Q: What does HSE06 give for Ru4WTi5(110) surface (space group P4/mmm, no. 123) (8.6 Å film)?
A: The density of states within about 0.2 eV of the Fermi level is 0.596 states/eV per atom.

Q: What does r2SCAN give for a neutral interstitial H atom in CdCsN3O6 (space group R3, no. 146) (33-atom cell, from the pure elements)?
A: The formation energy is 0.67 eV.

Task: estimate the HSE06 result for In3Ga2P5 (space group I-4m2).
Answer: lattice constant a 5.706 Å, lattice constant b 5.706 Å, lattice constant c 28.79 Å, density 4.526 g/cm³, mean distance to the nearest neighbour 2.465 Å and mean distance from Ga to its 4 nearest neighbours 2.404 Å

Q: What does HSE06 give for GaRuMg(110) surface (space group I4mm, no. 107) (6.7 Å film)?
A: The density of states within about 0.2 eV of the Fermi level is 0.383 states/eV per atom.

Task: estimate the r²SCAN+D3(BJ) result for a neutral Sc vacancy (15-fold site) in Sc10As3Se3 (space group P31m) (48-atom cell).
Answer: density of states within about 0.4 eV of the Fermi level 0.679 states/eV per atom

Task: estimate the r2SCAN result for a neutral Mo vacancy in Pt2MoW (space group P4/mmm, no. 123) (32-atom cell).
Answer: mean outward shift of the defect site's first shell of neighbours -0.023 Å and largest shift of a host atom 0.050 Å

Q: What does HSE06 give for an Al atom occupying a Ga lattice site (site 1 of 2) in GaIn2As3 (space group R3, no. 146) (1 in 4) (remark: doubtful: it includes the strain energy of another functional's geometry)?
A: The substitution energy is -0.37 eV.

Task: estimate the r2SCAN result for Zn6Te5S (space group P31m).
Answer: hole mass (harmonic mean over directions) 0.293 m_e and energy of mixing from ZnTe and ZnS in the P63mc structure 21.14 meV/atom

Task: estimate the r²SCAN+D3(BJ) result for a Mg atom occupying a Ga lattice site (site 1 of 2) in gamma-gallium selenide (1 in 14).
Answer: lattice constant a 3.792 Å, lattice constant c 23.68 Å, mean distance from the doped site to its 4 nearest neighbours 2.560 Å and change in volume per atom 0.152 %

Task: estimate the HSE06+D3(BJ) result for a neutral interstitial H atom in PdLi2Br6 (space group P-31m, no. 162) (27-atom cell) (remark: doubtful).
Answer: calculated widest gap near the Fermi level 0.995 eV

Q: What does PBEsol give for a P atom occupying a C lattice site (next to 4 Sn) in Sn2Si2CGe3 (space group Cmm2, no. 35) (16.7% P)?
A: The density of states within about 0.4 eV of the Fermi level is 0.098 states/eV per atom.

Q: What does PBEsol give for an As atom occupying a Ge lattice site (4-fold site) in LaLiGe2 (space group Pnma, no. 62) (1 in 16)?
A: The density of states within about 0.4 eV of the Fermi level is 0.320 states/eV per atom.